Computed values

We ran MS1 on Pd2CuIn in P4/mmm and found that its average volume per atom is 15.0 Å3/atom.